At the r2SCAN+rVV10 level, triclinic C12H14I6N2 (space group P-1) shows a splitting of the top two valence bands of 0.13 eV. According to HSE06 hybrid DFT, orthorhombic C6H5CuOS (space group P212121) has a calculated lowest direct bandgap of 2.38 eV and a bandgap calculated with spin–orbit coupling (SOC) of 2.37 eV.